[LDA] Cu5F3Cl2 (space group R-3m), at 3 GPa: DOS near EF (about ±0.2 eV) = 0.316 states/eV per atom
[r2SCAN] Ta₂Co₃Si₄ (space group P3̄m1): DOS near EF (about ±0.2 eV) = 0.393 states/eV per atom
[WC] RuSi₂ (space group Fm3̄m): DOS near EF (about ±0.2 eV) = 0.751 states/eV per atom, average Fermi velocity = 5.660 10⁵ m/s
[PBEsol] TiSi (space group Cmmm), +1.6% biaxial strain in the (010) plane, other dimensions held: DOS near EF (about ±0.2 eV) = 0.545 states/eV per atom, strain energy per atom = 7.868 meV/atom, average of the two in-plane principal stresses (tension taken as positive) = 5.395 GPa
[r2SCAN] CuNi₃Co₄ (space group Pmmm): DOS near EF (about ±0.2 eV) = 0.687 states/eV per atom, spin polarisation near the Fermi level = -60.04 %, highest spin magnetic moment among all atomic sites = 1.942 μ_B
[PBE] TaMo2 (space group I4/mmm): DOS near EF (about ±0.2 eV) = 0.427 states/eV per atom, average Fermi velocity = 7.798 10⁵ m/s
[LDA] SiGe (space group P63/mmc): DOS near EF (about ±0.2 eV) = 0.356 states/eV per atom, average Fermi velocity = 11.26 10⁵ m/s, Hill-averaged shear modulus GH = 32.46 GPa, Young's modulus (Voigt–Reuss–Hill average) = 86.33 GPa, energy per atom referenced to the Pm structure = 321.0 meV/atom, Poisson's ratio from the Hill-averaged bulk and shear moduli = 0.330
[PBE+D3(BJ)] VMoS₃Se (space group P3m1), under biaxial strain of -2.4% in the (0001) plane: DOS near EF (about ±0.2 eV) = 0.397 states/eV per atom, spin polarisation near the Fermi level = -25.78 %, highest spin magnetic moment among all atomic sites = 0.582 μ_B, strain energy per atom = 15.89 meV/atom, average of the two in-plane principal stresses (tension taken as positive) = -6.200 GPa
[PBE+U] BaCaCr2O6 (space group P4/mmm), -3% biaxial strain in the (001) plane (remark: not the ground state): DOS near EF (about ±0.2 eV) = 0.212 states/eV per atom, spin polarisation near the Fermi level = 48.19 %
[PBE] magnesium aluminium oxide (MgAl₂O₄) (space group I4/mmm) (remark: doubtful): DOS near EF (about ±0.2 eV) = 0.049 states/eV per atom
[LDA] Co6ZnGeC2 (space group P4/mmm), +1.6% biaxial strain in the (001) plane (remark: doubtful): DOS near EF (about ±0.2 eV) = 0.584 states/eV per atom
[vdW-DF2] InVP2Br2 (space group P-6m2): DOS near EF (about ±0.2 eV) = 0.552 states/eV per atom